Simulation summary

formula  space group  functional  magnetic moment per atom [Bohr magnetons per atom]
sulfur(IV) oxide (SO₂)  Aea2, no. 41  r2SCAN+rVV10  0.00